Simulation summary

Q: What does r²SCAN+D3(BJ) give for bismuthinite (bismuth sulphide) [Pnma] (+0.75% (100) biaxial strain)?
A: The total energy per atom referenced to zero strain is 0.776 meV per atom and the average in-plane stress (tensile positive) is 0.657 GPa.

Task: estimate the OFR2 result for A15 V3Au [Pm-3n] (-1.2% biaxial strain in the (001) plane).
Answer: total energy per atom referenced to zero strain 5.778 meV per atom and average in-plane stress (tensile positive) -5.470 GPa

Task: estimate the vdW-DF2 result for tetragonal stannic selenide [I-42d] (-4.5% strain along the [110] axis, no transverse cell relaxation) (remark: doubtful: it relaxed to a cell whose proportions differ from the given one's by over 8%).
Answer: total energy per atom referenced to zero strain 7.806 meV per atom and σ_uniaxial (tensile > 0) -1.302 GPa

Task: estimate the r²SCAN+D3(BJ) result for rhombohedral tellurium disulfide [R-3m] (uniaxially strained by +2.4% along [11-20]).
Answer: total energy per atom referenced to zero strain 3.733 meV per atom and σ_uniaxial (tensile > 0) 2.007 GPa

Q: What does GFN1-xTB (tight binding) give for trigonal InGaAlAs3 [P3m1] (uniaxially strained by -3% along [0001])?
A: The total energy per atom referenced to zero strain is 5.004 meV per atom and the σ_uniaxial (tensile > 0) is -2.290 GPa.

Q: What does vdW-DF-C09 give for scheelite-type CaMoO4 [I41/a] (+1% biaxial strain in the (110) plane)?
A: The total energy per atom referenced to zero strain is 1.118 meV per atom and the average in-plane stress (tensile positive) is 1.408 GPa.

Q: What does r2SCAN meta-GGA give for orthorhombic indium orthotantalate [Cmmm] (+2% strain along the [100] axis, no transverse cell relaxation)?
A: The total energy per atom referenced to zero strain is 6.943 meV per atom and the σ_uniaxial (tensile > 0) is 9.292 GPa.

Q: What does MEAM (force field) give for fcc platinum (uniaxially strained by +1% along [111])?
A: The total energy per atom referenced to zero strain is 0.972 meV per atom and the σ_uniaxial (tensile > 0) is 2.056 GPa.

Task: estimate the DFT (PBEsol) result for LiNbO3-type ZnTiO3 [R3c] (-0.8% uniaxial strain along [1-100]).
Answer: total energy per atom referenced to zero strain 0.459 meV per atom and σ_uniaxial (tensile > 0) -1.810 GPa

Q: What does PET-OMAD-S (machine-learned potential) give for orthorhombic W4Mo [Fmmm] (uniaxially strained by +1.6% along [010])?
A: The total energy per atom referenced to zero strain is 3.725 meV per atom and the σ_uniaxial (tensile > 0) is 4.753 GPa.

Q: What does AM05 give for cubic magnesium telluride [F-43m] (uniaxially strained by +1% along [110])?
A: The total energy per atom referenced to zero strain is 0.974 meV per atom and the σ_uniaxial (tensile > 0) is 0.352 GPa.

Q: What does MACE-MPA-0 (machine-learned potential) give for BaAgGa3 [I4mm] (+1.6% biaxial strain in the (001) plane)?
A: The total energy per atom referenced to zero strain is 2.023 meV per atom and the average in-plane stress (tensile positive) is 0.849 GPa.

Task: estimate the PET-OMAD-S (machine-learned potential) result for cubic AgCuSb [F-43m] (-1.5% (001) biaxial strain).
Answer: total energy per atom referenced to zero strain 2.068 meV per atom and average in-plane stress (tensile positive) -1.180 GPa

Q: What does PET-OMat-S (machine-learned potential) give for monoclinic ScBiO3 [Cc] (-1.5% (100) biaxial strain)?
A: The total energy per atom referenced to zero strain is 3.427 meV per atom and the average in-plane stress (tensile positive) is -2.689 GPa.

Task: estimate the HISS+SOC result for In4As2NP [Cm] (+3% uniaxial strain along [001], other dimensions held).
Answer: total energy per atom referenced to zero strain 8.296 meV per atom and σ_uniaxial (tensile > 0) 3.658 GPa

Task: estimate the SevenNet-l3i5 (machine-learned potential) result for purple gold (AuAl2) (-1.2% (001) biaxial strain).
Answer: total energy per atom referenced to zero strain 1.320 meV per atom and average in-plane stress (tensile positive) -0.944 GPa

Q: What does PET-OMat-S (machine-learned potential) give for tetragonal Zn2GeSiN4 [I-42m] (-3% strain along the [001] axis, no transverse cell relaxation)?
A: The total energy per atom referenced to zero strain is 8.760 meV per atom and the σ_uniaxial (tensile > 0) is -8.631 GPa.

Task: estimate the DFT (PBEsol) result for tetragonal NaLi2AgI4 [I-42m] (uniaxially strained by -1.5% along [110]).
Answer: total energy per atom referenced to zero strain 0.215 meV per atom and σ_uniaxial (tensile > 0) -0.133 GPa

Q: What does r²SCAN+D3(BJ) give for rhombohedral RbBrF2 [R-3m] (-2.25% (0001) biaxial strain, out-of-plane dimension fixed)?
A: The total energy per atom referenced to zero strain is 3.570 meV per atom and the average in-plane stress (tensile positive) is -1.022 GPa.

Task: estimate the PET-OMat-S (machine-learned potential) result for trigonal Rh3NiGa2 [P-3m1] ([0001]–[11-20] shear strain: +2.25%).
Answer: total energy per atom referenced to zero strain 1.510 meV per atom and shear stress component 1.585 GPa

Q: What does GFN1-xTB (tight binding) give for trigonal Ga3PAs2 [P3m1] (uniaxially strained by +1.5% along [0001])?
A: The total energy per atom referenced to zero strain is 1.681 meV per atom and the σ_uniaxial (tensile > 0) is 1.524 GPa.

Task: estimate the r²SCAN+D3(BJ) result for rhombohedral HfSn2Se6 [R-3] (uniaxially strained by +3.6% along [11-20]).
Answer: total energy per atom referenced to zero strain 9.156 meV per atom and σ_uniaxial (tensile > 0) 3.058 GPa

Q: What does PET-MAD-S 1.6+D3(BJ) (machine-learned potential) give for trigonal Al2BP2As [P3m1] (-0.5% (10-10) biaxial strain)?
A: The total energy per atom referenced to zero strain is 0.655 meV per atom and the average in-plane stress (tensile positive) is -1.134 GPa.

Q: What does DFT (PBEsol) give for tetragonal K2Na2OSe [P4mm] (+1.6% (100) biaxial strain)?
A: The total energy per atom referenced to zero strain is 2.114 meV per atom and the average in-plane stress (tensile positive) is 0.922 GPa.

Task: estimate the PET-OMAD-S (machine-learned potential) result for monoclinic YInGe2O7 [C2] (-2% (001) biaxial strain).
Answer: total energy per atom referenced to zero strain 5.932 meV per atom and average in-plane stress (tensile positive) -3.580 GPa

Task: estimate the PET-MAD-S 1.6 (machine-learned potential) result for tetragonal Zn2GaPN4 [I-4] (+1% (001) biaxial strain).
Answer: total energy per atom referenced to zero strain 1.626 meV per atom and average in-plane stress (tensile positive) 2.429 GPa

Q: What does SevenNet-l3i5 (machine-learned potential) give for Na2PbCdCl6 [R3] (+0.5% uniaxial strain along [1-100])?
A: The total energy per atom referenced to zero strain is 0.045 meV per atom and the σ_uniaxial (tensile > 0) is 0.102 GPa.

Task: estimate the DFT (PBEsol) result for Mg2Si [Fm-3m] (-1% biaxial strain in the (001) plane).
Answer: total energy per atom referenced to zero strain 1.821 meV per atom and average in-plane stress (tensile positive) -1.389 GPa

Q: What does CHGNet 0.3.0 (machine-learned potential) give for MoS3 [Imma] (+2% biaxial strain in the (001) plane, other dimensions held)?
A: The total energy per atom referenced to zero strain is 11.12 meV per atom and the average in-plane stress (tensile positive) is 4.250 GPa.

Q: What does EAM (force field) give for tetragonal NiCu4 [I4/m] (+1.2% (001) biaxial strain)?
A: The total energy per atom referenced to zero strain is 1.359 meV per atom and the average in-plane stress (tensile positive) is 1.483 GPa.

Q: What does BEEF-vdW give for H2CdO2 [Cm] (+3% biaxial strain in the (001) plane)?
A: The total energy per atom referenced to zero strain is 2.515 meV per atom and the average in-plane stress (tensile positive) is 1.419 GPa.

Task: estimate the PET-MAD-S 1.6 (machine-learned potential) result for tetragonal GaAl2PAs2 [I-4m2] (uniaxially strained by +2% along [001]).
Answer: total energy per atom referenced to zero strain 2.078 meV per atom and σ_uniaxial (tensile > 0) 1.538 GPa